DFT results

Calculations on CdHgSeTe (space group R3m) with DFT-PBEsol yield a volume of 31 Å³/atom.
With SCAN, we obtain for gallium orthophosphate (space group I$\bar{4}$) (remark: doubtful: it includes the strain energy of another functional's geometry) a formation energy of -2.4 eV/atom. When GaPO4 (trigonal, P3121) is measured, the formation enthalpy is -1413 kJ/mol.
Calculations on the (001) surface of rock-salt ScN (space group Fm-3m) (6.8 Å film) with DFT-PBE yield a mean distance to the nearest neighbour of 2.199 Å, a distance between the film's outermost nuclei of 4.415 Å and a shortest distance between two atoms of 2.190 Å.
Calculations on a TaAl(10$\bar{1}$0) slab (space group R$\bar{3}$m) (5.1 Å thick) with DFT-PBE yield a work function of 4.1 eV.
Calculations on a tin(II) sulfide(010) slab (space group Pnma) (6.0 Å thick) with DFT (LDA) yield a surface energy of 0.7 J/m2.
Calculations on oxygen-site arsenic (As$_{\mathrm{O}}$) in argentous oxide (space group P4$_{2}$/nnm) (doped at 1 in 8, biaxially strained by -1.6% in the (001) plane) with DFT-PBE yield a substitution energy of 1.5 eV.
With DFT-r2SCAN, we obtain for a neutral missing germanium atom (V$_{\mathrm{Ge}}$) in GeC$_{3}$ (space group P$\bar{4}$m2) (in the carbon-rich limit, using a cell of 32 atoms) (remark: doubtful: it includes the strain energy of another functional's geometry) a formation energy of 4.5 eV.
With DFT (LDA), we obtain for a two-dimensional crystal of chromium sulfur bromide (space group Pmmn) (2 layers thick) a cleavage energy of 0.2 J/m2.
With PBE+D3, we obtain for a neutral Cu interstitial in Cd4S3Se (space group P3m1) (32-atom cell, from the pure elements) (remark: doubtful: it includes the strain energy of another functional's geometry) a formation energy of 1.9 eV.
With DFT (LDA), we obtain for the (001) surface of Al4GeO8 (space group C2/m) (7.6 Å film) an electron affinity of 5.0 eV.
With DFT-PBE, we obtain for Sn substituting for Sb (site 2 of 4) in Ga3AlSb4 (space group P3m1) (6.25% Sn) a theoretical gap between filled and empty levels of 0.000 eV.
Calculations on the (11-20) surface of InAlAsSb (space group R3m) (6.5 Å film) with DFT-PBE yield an electron affinity of 4.7 eV.
With DFT-PBE, we obtain for a Mg$_{2}$SnZnO$_{4}$(110) slab (space group I4mm) (8.7 Å thick) an ionization potential of 4.7 eV.
Calculations on selenium-site antimony (Sb$_{\mathrm{Se}}$) in Mn$_{2}$SSe (space group R$\bar{3}$m) (1/7 substitution) with DFT-r2SCAN yield a theoretical widest gap near the Fermi level of 0.661 eV and a theoretical gap between filled and empty levels of 0.000 eV.
With DFT-PBE, we obtain for the (010) surface of HfZrCN (space group P21/m) (4.9 Å film) a work function of 3.4 eV.
Calculations on an IrNiGe$_{2}$(100) slab (space group Pmn2$_{1}$) (7.3 Å thick) with DFT-PBE yield a density of states within about 0.2 eV of the Fermi level of 0.603 states/eV per atom.